Sr2Rh3Sb4 (strontium rhodium antimonide) in Fmmm, (001) surface, 19.9 Å film by PBEsol => calculated E_gap 0.0 eV
ScCuSe2 (scandium copper selenide) in C2/m, (110) surface, 11.1 Å film by HSE06 => calculated lowest direct band-gap energy E_dir 2.187 eV
Mo4SSe4Te3 in Cm, neutral Se vacancy (site 2 of 4), 24-atom cell, from the pure elements by HSE06 (remark: doubtful: it includes the strain energy of another functional's geometry) => formation energy 3.4 eV
intermetallic MgRh4NiIn2 in P4/mmm, neutral Ni-on-Mg antisite defect, 32-atom cell by PBEsol+DMFT => largest long-lived d-shell local moment in the paramagnetic state 0.755 Bohr magnetons, largest instantaneous d-shell magnetic moment 1.170 Bohr magnetons
Si in C2/m by r2SCAN => cell length a 10.72 Å, cell length b 3.841 Å, lattice constant c 6.543 Å
naquite (iron monosilicide) by r2SCAN => V/N 11 Å3/atom
MgCdTe2 in Pmn21, (100) surface, 11.4 Å film by r2SCAN => valence band maximum below the vacuum level 5.9 eV
intermetallic Y6Ga2Al(10-10) surface in P-62m, 13.5 Å film by PBEsol => average DOS within approximately ±0.2 eV of the Fermi level 1.336 states/eV per atom
KHg2AlS4 (potassium mercury aluminum sulfide) in I222, (010) surface, 11.2 Å film by PET-OMAD-S (machine-learned potential) => surface formation energy 0.2 J m-2
cubic perovskite strontium metasilicate, substitutional Nb impurity at the Si site, 25% Nb by OFR2 => net spin magnetisation per cell 1 Bohr magnetons, maximum spin magnetic moment on a single atom 0.732 Bohr magnetons
intermetallic ScRhAu2 in I4/mmm, substitutional Hf impurity at the Sc site, 1 in 9 by HSE06 => energy of substitution -0.1 eV
Zr2FeIn in P4/mmm, (110) surface, 11.1 Å film by r2SCAN => magnetic moment per atom 0.2 μB per atom